Computed values

| Formula | Space group | Theory | Computed energy gap [eV] |
|---|---|---|---|
| K3Zn2HF6 | I4/mmm | hybrid DFT (HSE06) | 5.12 |